Simulation summary

Crystal	Case	Theory	Remark	Shift of the vacuum level from the unmodified surface (against the potential deep in the slab) [eV]
initially bare Cu2O(111), after adsorbing 14.5 HCl per nm²	1.24 nm² cell	RPBE//r2SCAN+rVV10	a rebuilt layer, which a real surface needn't reach	0.52
GaN (10-10) slab, F-capped at every top Ga and H-capped at every top N, with 4.1 HF/nm² adsorbed	0.99 nm² supercell	r2SCAN+rVV10	a rebuilt layer, which a real surface needn't reach	0.14
clean (110) surface of rutile-phase GeO2 following HBr adsorption to a coverage of 0.9 molecules/nm²	1.07 nm² supercell	HSE06//r2SCAN+rVV10	sensitive to the slab's thickness	-0.14
Cl-covered Ge(100) at 9.4 Cl atoms/nm², starting from the clean p(2×2) buckled-dimer surface	1.28 nm² supercell	HSE06//r2SCAN+rVV10	a rebuilt layer, which a real surface needn't reach; r2SCAN+rVV10 missed its lab check on level shifts	1.60
a rearranged form of bare β-Si3N4(0001), after replacing 4.0 N per nm² by 3 Br each	1.50 nm² cell	RPBE//r2SCAN+rVV10	a rebuilt layer, which a real surface needn't reach	0.17
3.3 O atoms nm⁻² on initially bare Si0.5Ge0.5(100) with p(2×2) buckled dimers	1.23 nm² supercell	r2SCAN+rVV10	a rebuilt layer, which a real surface needn't reach; one random arrangement of the alloy; this method missed its lab check on level shifts	0.22
AlN(10-10) with F singly capping each top Al and H singly capping each top N, after replacing 1.1 N per nm² with 3 F each	0.93 nm² supercell	rev-vdW-DF2//r2SCAN+rVV10	a rebuilt layer, which a real surface needn't reach	0.29
a rearranged form of hydroxylated tetragonal SrTiO3(001), SrO-ended, with OH that bridge two Sr and lattice OH, after replacing 5.0 OH per nm² by Br	1.21 nm² cell	RPBE//r2SCAN+rVV10	a rebuilt layer, which a real surface needn't reach	2.21
4H-SiC(11-20) with 14.9 HF nm⁻² adsorbed on the initially clean surface	1.07 nm² supercell	r2SCAN+rVV10	a rebuilt layer, which a real surface needn't reach; this method missed its lab check on level shifts	0.45
initially bare Si(111), with adatoms and rest atoms (2×2), after adsorbing 11.7 Br per nm²	1.53 nm² cell	RPBE//r2SCAN+rVV10	a rebuilt layer, which a real surface needn't reach; r2SCAN+rVV10 missed its lab check on level shifts; this coverage is unstable against its neighbours, or a lower structure was missed	0.69
initially adsorbate-free monoclinic WO3(001) after uptake of 2.8 HCl per nm²	1.08 nm² supercell	HSE06//r2SCAN+rVV10	-	0.17